DFT results

Calculations on Cu$_2$Ni (Cmcm) with AM05 (remark: doubtful: it includes the strain energy of another functional's geometry) yield a ΔE$_f$ of 0.01 eV per atom.